Simulation summary

When the reaction MoO2Cl2(g) + 5 SiH3Cl(g) → MoSi2(s) + SiCl2(g) + 2 SiO(g) + 5 H2(g) + 5 HCl(g) is calculated with ωB97M(2) with measured sublimation enthalpies and rev-vdW-DF2's formation energy of the solid (remark: the same calculation in ωB97M-V missed its lab check), the enthalpy of reaction at 298 K is 4.14 eV.

When an O atom (bonded to 3 Ga; 2.33 Å from the defect) at an O vacancy (charge +2; the missing O was bonded to 3 Ga; nearest metals Ga at 2.4 Å, Ga at 2.5 Å, Ga at 2.6 Å, Ga at 3.5 Å and Ga at 3.5 Å) in a-Ga2O3 is calculated with DFT (r2SCAN) (remark: not checked against measurements; a learned potential made the glass; includes a lasting rearrangement of the glass; without the cell's charged background, about 0.2 eV higher per unit of positive charge; with the core hole its sign may differ), the initial-state O 1s core-level binding energy shift relative to the O average in the defect-free film is -0.03 eV and the initial-state O 1s core-level binding energy shift relative to the same atom in the defect-free structure is 0.10 eV.

When gaseous Ni(CO)2(OH2) (name: aquadicarbonylnickel) is calculated with ωB97M-V//ωB97X-D3(BJ), the E(cation, optimized) − E(cation, neutral geometry) is -0.70 eV.

When L12 VRh3 (geometry optimized at the r²SCAN level) is calculated with DFT (r2SCAN), the ballistic conductance per unit area across the (001) plane is 0.843 ×10¹⁵ S/m², the ballistic conductance per unit area across the (110) plane is 0.785 ×10¹⁵ S/m² and the ballistic conductance per unit area across the (111) plane is 0.802 ×10¹⁵ S/m².

When a C atom (in C8H10O2Ru; bonded to 3 H and C; one of 2 alike) of reacted tricarbonyl(2,3-dimethylbutadiene)ruthenium (split into C8H10O2Ru (on Mo) and CO (on Mo)) on bare Mo(110) (coverage 0.89 per nm²) is calculated with RPBE ΔSCF on r2SCAN+rVV10 geometries (remark: its lab check passed, but had no case like this; other products may be lower; the hole is probably overscreened in this small cell; a charge-transfer final state, so the main line may lie higher), the C 1s binding energy (referenced to the Fermi level, calibrated to one measured line) is 285.07 eV.

When hydroxylated α-Al2O3(0001) with 15.3 × 10¹⁴ bridging OH cm⁻², after replacing 10.2 × 10¹⁴ OH cm⁻² by F (1.37 nm² surface cell) is calculated with r2SCAN+rVV10, the vacuum level offset between the modified and unmodified surfaces (modified minus unmodified), referenced to the bulk-like region of the slab is 2.56 eV.

We ran DFT (PBEsol) on the Ruddlesden–Popper (RP) compound Sr5Ti4O13 ((001) film clamped to the lattice of SrMoO3, space group Cmc21, the ideal Ruddlesden-Popper cell's axes a ≤ b) (remark: not checked against measurements) and found that its unit-cell dimension a is 3.951 Å, its unit cell parameter b is 3.951 Å, its length of lattice vector c is 35.363 Å, its volume per f.u. is 276.03 Å3 and its mean octahedron–anion–octahedron bond angle is 171.6 °.

We ran r2SCAN+rVV10 on the reaction HCl(g) → Cl(surface) + 1/2 H2(g) on initially clean Pt(110) after adsorption of 6.9 Cl atoms per nm² (0.87 nm² surface cell) (remark: this method missed its lab check; its electronic state is in doubt; r2SCAN+rVV10's magnetism here may be an artefact) and found that its mean ΔE_rxn from zero up to this coverage is -0.97 eV.

We ran ωB97M-V/SMD//B3LYP-D4 on the aqueous cleavage of the Ge-Ge bond of GeH2(GeH3)-GeH3 (a cluster model of germanium) by HCl (3 further explicit waters, etchant at 1 mol/L, its parts already together, direct path with no adduct) (remark: this method missed its lab check; ωB97M-V's barriers for Ge and SiGe are far above those from measured etch rates) and found that its ΔE‡_elec(gas) contribution to ΔG‡ (25 °C) is 78.0 kJ/mol, its continuum solvation correction ΔΔG_solv to the free-energy barrier at 25 °C is 29.4 kJ/mol, its zero-point correction to the Gibbs free energy barrier at 25 °C is -11.3 kJ/mol, its thermal enthalpy correction to ΔG‡ (excluding ZPE) at 25 °C is 6.1 kJ/mol and its entropic barrier −TΔS‡ at 25 °C is 39.4 kJ/mol.

We ran transition-state theory on r2SCAN+rVV10 on the reaction Mg-O + HF → Mg-F + H-O of one molecule with one Mg-O bond in MgSiO3 (amorphous) (at one 2.02 Å bond picked for a low product, with the attacked Mg bonded to 5 O, and the leaving O to 1 Si and 2 Mg at angles of 91° and 137° to the bond) (remark: not checked against measurements; a learned potential made the glass; other bonds change too; the search is unsure in glasses with a metal; rough, as the saddle's unstable mode wasn't resolved; a higher saddle may lie on the way; no tunnelling or back reaction) and found that its log10 of the first-order rate constant in s⁻¹ at 400 °C for a molecule adjacent to the bond is 5.1 and its log10 of the first-order rate constant in s⁻¹ at 900 °C for a molecule adjacent to the bond is 8.4.

We ran transition-state theory on r2SCAN+rVV10 on the reaction Si-O + H2O → Si-OH + H-O of one molecule with one Si-O bond in densified amorphous SiO2 (at one 1.63 Å bond picked as typical, with the attacked Si bonded to 4 O, and the leaving O to 2 Si at an angle of 131° to the bond) (remark: not checked against measurements; the glass is a bond-switching model; other bonds change too; may be several orders of magnitude too high; the attacked bond doesn't fully break; no tunnelling or back reaction) and found that its log₁₀ of the pseudo-first-order rate constant per bond in s⁻¹, in equilibrium with gas at 1 bar and 25 °C is -21.9.

When the oxidation of the Si–Si bond in the silicon cluster model SiH2(OH)-SiH2OH by HO2⁻ in aqueous solution (explicit solvation by 3 extra waters, 1 molar etchant, oxidation in more than one elementary step) is calculated with r2SCAN-D4/SMD//B3LYP-D4 (remark: this method missed its lab check; the change with temperature is unreliable), the log10 of the per-bond transition state theory rate in s⁻¹ at 80 °C in 1 M etchant is 8.3.

When a Ga atom (bonded to 5 O; to 4 O without the defect; 3.38 Å from the defect) at interstitial H (charge -1; as H on metal; nearest metals In at 1.7 Å, Zn at 3.2 Å, Ga at 3.4 Å, Ga at 3.7 Å and Zn at 3.8 Å) in low-density a-InGaZnO4 model with ρ = 4.75 g·cm⁻³ is calculated with DFT (r2SCAN) (remark: such values missed their lab check; a learned potential made the glass; usually not the lowest form at this charge), the ⁷¹Ga quadrupole coupling C_Q (eQV_zz/h) is 29.7 MHz and the quadrupolar asymmetry parameter ηQ is 0.76.

When intergranular diffusion of N along the Σ5 (210)[001] symmetrical tilt boundary in fcc Rh is calculated with RPBE (remark: the same calculation in r2SCAN missed its lab check), the E(substitutional N) − E(most stable N state there) is 0.40 eV and the ΔE(N_i) relative to the most stable N state there is 0.00 eV.

We ran B2GP-PLYP-D3(BJ)//ωB97X-D3(BJ) on the electron-induced heterolytic cleavage CH2FBr → CH2F⁺ + Br⁻ in the gas phase (remark: not checked against measurements) and found that its thermochemical onset at 0 K is 8.62 eV.

When columnar-ordered Sc-substituted wurtzite AlN (Sc on 33.3% of cation sites, filled columns parallel to the c axis) (σ = 0, Al32Sc16N48 supercell, monodomain) is calculated with r2SCAN+rVV10, the elastic constant C11 is 315 GPa, the elastic constant C12 is 151 GPa, the elastic constant C13 is 132 GPa, the elastic constant C33 is 227 GPa and the elastic constant C44 is 103 GPa.

We ran r2SCAN ΔSCF on r2SCAN+rVV10 geometries on a surface Ti atom (bonded to 5 N, and to N of the adsorbate; 0.2 Å above the adsorbate-free surface's top heavy atom) beside the adsorbed product of the step SiMe3(NMe2) → SiMe3* + NMe2* on bare TiN(100) (coverage 0.86 per nm²) (remark: its lab check passed, but had no case like this; the product may have lower forms) and found that its XPS chemical shift of Ti 2p3/2 from the substrate component is 0.46 eV, its Ti 2p3/2 XPS shift due to initial-state effects, measured from the substrate's own peak is 0.43 eV and its final-state term of ΔEB(Ti 2p3/2) relative to the substrate peak is 0.03 eV.

When the gas-phase dissociative ionization e⁻ + WO2(OEt)2 → WO2(OEt) + OEt⁺ (rearranged) + 2 e⁻ is calculated with PBE0-D3(BJ)//ωB97X-D3(BJ) (remark: not checked against measurements), the thermochemical onset at 0 K is 10.88 eV.

We ran HSE06 on r2SCAN geometries on an O atom (bonded to 1 In, 1 Ga and 1 Zn; 3.25 Å from the defect) at an O vacancy (charge +2; the missing O was bonded to 1 In, 1 Ga and 2 Zn; nearest metals Zn at 2.4 Å, In at 2.5 Å, Zn at 2.7 Å, Zn at 2.9 Å and Ga at 3.0 Å) in a-InGaZnO (In:Ga:Zn = 1:1:2) (remark: such values missed their lab check; a learned potential made the glass; includes a lasting rearrangement of the glass) and found that its ¹⁷O quadrupole coupling constant (C_Q) is 4.39 MHz.

When CN overlayer on IrAl(110) with both Al and Ir exposed (surface cell area 1.02 nm²) is calculated with optB88-vdW//rev-vdW-DF2 (remark: not checked against measurements), the adsorbate formation energy, averaged over all adsorbates at 7.8/nm², with respect to CH4(g), NH3(g) and H2(g) is 2.27 eV and the adsorbate formation energy, averaged over all adsorbates at 11.7/nm², with respect to CH4(g), NH3(g) and H2(g) is 2.89 eV.

We ran r2SCAN+rVV10 on a surface Al atom (bonded to 3 N; 0.2 Å below the surface's top heavy atom; one of 6 alike) of bare AlN(10-10) surface and found that its Al-N bond length (min) is 1.76 Å and its length of the longest aluminum–nitrogen bond is 1.83 Å.

We ran transition-state theory on HSE06-D3(BJ)//r2SCAN+rVV10 on the reaction [C2H3O2]* + Mo(NMe2)4 → NMe2* + [C2H3O2]Mo(NMe2)3 (Mo(NMe2)4 = tetrakis(dimethylamido)molybdenum) at a full inhibitor layer of acetic acid (bound by AcOH + NH2* → C2H3O2* + NH3; 4.3 per nm²) on amorphous Si3N4 with 4.3×10¹⁴ cm⁻² NH2 and 4.3×10¹⁴ cm⁻² NH (lateral cell area 1.16 nm², under 10 Pa of gas) (remark: not checked against measurements; its edge-sharing tetrahedra may be unusually reactive; one patch of a glass that a learned potential made; the slab has a lower form; with estimated vibrations) and found that its log k (base 10, k in s⁻¹) for the surface reaction from the adsorbed state at 250 °C is -19.0.

When the initial uptake of tricarbonyl(trimethylenemethane)ruthenium after the inhibitor acetylacetone (enol) (100 Pa; a full layer wherever it stays) on bare Ru(0001) versus methylated amorphous SiO2 (a model of SiOCH), with 2.8 Si-CH3 and 1.4 OH per nm² (precursor at 10 Pa) is calculated with transition-state theory on rev-vdW-DF2//r2SCAN+rVV10 (no better than guessing on published processes) (remark: this method missed its lab check on sticking probabilities; first steps on ideal surfaces, not a film's selectivity; one patch of a glass that a learned potential made; the slab may have a lower form; this approach missed its lab check on selectivity; uptake on Ru(0001) is rough; uptake on SiOCH may be too low), the log10 of the ratio of the uptake rate on Ru(0001) to that on SiOCH at 150 °C is -0.1.

When a La-for-Al substitution (La_Al) in gallium aluminum nitride GaAl7N8 (Cm) (ordered compound, not a random alloy, Wyckoff site 2a, 4 × N at d_avg = 1.90 Å) is calculated with r2SCAN with HSE06 band edges + a polaron self-interaction correction (remark: less sure for a partly filled d or f shell; the host's gap may be too narrow), the (+1/0) thermodynamic transition level above the valence band edge is 0.90 eV and the (+1/0) thermodynamic transition level below the conduction band edge is 4.33 eV.